- NaAgNb2O6 in Pmc21: r2SCAN volumetric mass density 5.65 g/cm3, energy relative to competing phases 10 meV atom⁻¹, atomisation energy per atom 5.79 eV/atom
- TiNiB in Cmcm: r2SCAN volumetric mass density 6.25 g/cm3, energy relative to competing phases 68 meV atom⁻¹, atomisation energy per atom 5.89 eV/atom, D(EF) 0.57 per eV per atom
- SrZn2As2 in P-3m1: r²SCAN+rVV10 volumetric mass density 5.54 g/cm3, energy relative to competing phases -91 meV atom⁻¹, atomisation energy per atom 3.10 eV/atom
- K3SbS4 in I-43m: r2SCAN volumetric mass density 2.62 g/cm3, energy relative to competing phases 7 meV atom⁻¹, atomisation energy per atom 3.18 eV/atom
- YP2O6F in I212121: r2SCAN volumetric mass density 3.03 g/cm3, atomisation energy per atom 5.79 eV/atom
- Sr3GeO in Pnma: r2SCAN volumetric mass density 4.53 g/cm3, energy relative to competing phases -17 meV atom⁻¹, atomisation energy per atom 4.02 eV/atom
- A15 Ti3Ir in Pm-3n: r2SCAN volumetric mass density 8.90 g/cm3, energy relative to competing phases -29 meV atom⁻¹, atomisation energy per atom 5.91 eV/atom, D(EF) 0.94 per eV per atom
- CaSiP2 in I-42d: r²SCAN+rVV10 volumetric mass density 2.53 g/cm3, atomisation energy per atom 4.33 eV/atom
- ScSiTe3 in R-3: r²SCAN+rVV10 volumetric mass density 4.96 g/cm3, energy relative to competing phases -47 meV atom⁻¹, atomisation energy per atom 4.11 eV/atom
- BeAuC2N3 in Pmmn: r²SCAN+rVV10 volumetric mass density 4.60 g/cm3, energy relative to competing phases 548 meV atom⁻¹, atomisation energy per atom 5.19 eV/atom
- RbSn2Br5 in I4/mcm: r²SCAN+rVV10 volumetric mass density 4.71 g/cm3, energy relative to competing phases -17 meV atom⁻¹, atomisation energy per atom 3.06 eV/atom
- Bi2HgO4 in C2/m: r²SCAN+rVV10 volumetric mass density 9.88 g/cm3, energy relative to competing phases 12 meV atom⁻¹, atomisation energy per atom 3.54 eV/atom
- α-CuAlCl4: r²SCAN+D4 volumetric mass density 2.71 g/cm3, energy relative to competing phases 1 meV atom⁻¹
- CaIrB in P213: r2SCAN volumetric mass density 8.17 g/cm3, energy relative to competing phases 125 meV atom⁻¹, atomisation energy per atom 5.66 eV/atom, D(EF) 0.29 per eV per atom
- Na2AlBS4 in C2: r²SCAN+rVV10 volumetric mass density 2.29 g/cm3, atomisation energy per atom 4.19 eV/atom
- Ca3CdN in Pm-3m: r2SCAN volumetric mass density 3.43 g/cm3, energy relative to competing phases 7 meV atom⁻¹, atomisation energy per atom 3.11 eV/atom
- BiAuO2 in C2/m: r2SCAN volumetric mass density 10.27 g/cm3, atomisation energy per atom 3.61 eV/atom
- CsZnSiTe3 in C2/m: r²SCAN+rVV10 volumetric mass density 4.65 g/cm3, energy relative to competing phases 59 meV atom⁻¹, atomisation energy per atom 3.03 eV/atom
- KBi2O2F3 in P4/nmm: r2SCAN volumetric mass density 7.24 g/cm3, atomisation energy per atom 3.90 eV/atom
- K2ThWO6 in Fm-3m: r2SCAN volumetric mass density 6.48 g/cm3, energy relative to competing phases 99 meV atom⁻¹, atomisation energy per atom 6.08 eV/atom
- La2Zn5Pb in Cmcm: r2SCAN volumetric mass density 7.68 g/cm3, energy relative to competing phases 8 meV atom⁻¹, atomisation energy per atom 2.73 eV/atom, D(EF) 0.46 per eV per atom
- V2CAs in P63/mmc: r2SCAN volumetric mass density 6.66 g/cm3, energy relative to competing phases 12 meV atom⁻¹, atomisation energy per atom 5.58 eV/atom, D(EF) 0.59 per eV per atom [expt.: density 6.63 g/cm³ (theoretical density from lattice parameters)]
- RbCaI3 in Pnma: r2SCAN volumetric mass density 3.95 g/cm3, energy relative to competing phases -10 meV atom⁻¹, atomisation energy per atom 3.15 eV/atom
- Li2SrMgSb2 in P-3m1: r2SCAN volumetric mass density 4.24 g/cm3, energy relative to competing phases 38 meV atom⁻¹, atomisation energy per atom 2.85 eV/atom
- B2 YbZn in Pm-3m: r2SCAN volumetric mass density 8.87 g/cm3, energy relative to competing phases -57 meV atom⁻¹, atomisation energy per atom 2.14 eV/atom, D(EF) 0.89 per eV per atom
- K2NbP2 in Ibam: r²SCAN+rVV10 volumetric mass density 2.63 g/cm3, energy relative to competing phases 95 meV atom⁻¹, atomisation energy per atom 3.80 eV/atom
- Zr5GaSn3 in P63/mcm: r2SCAN volumetric mass density 7.59 g/cm3, energy relative to competing phases -62 meV atom⁻¹, atomisation energy per atom 5.29 eV/atom, D(EF) 0.62 per eV per atom
- CsTlI3 in Cm: r²SCAN+rVV10 volumetric mass density 5.07 g/cm3, energy relative to competing phases 96 meV atom⁻¹, atomisation energy per atom 2.43 eV/atom, D(EF) 0.09 per eV per atom
- lithium niobate-type MgGeO3: r2SCAN volumetric mass density 5.09 g/cm3, atomisation energy per atom 5.09 eV/atom [expt.: MgGeO3 (ilmenite, R-3): density 4.97 g/cm³]
- TbAgTe2 in P-421m: r2SCAN volumetric mass density 7.23 g/cm3, energy relative to competing phases 3 meV atom⁻¹
- Bi2ThB2O8 in R-3m: r²SCAN+rVV10 volumetric mass density 9.25 g/cm3, energy relative to competing phases 94 meV atom⁻¹, atomisation energy per atom 6.06 eV/atom
- SrPdS2 in Cmcm: r2SCAN volumetric mass density 4.56 g/cm3, energy relative to competing phases 87 meV atom⁻¹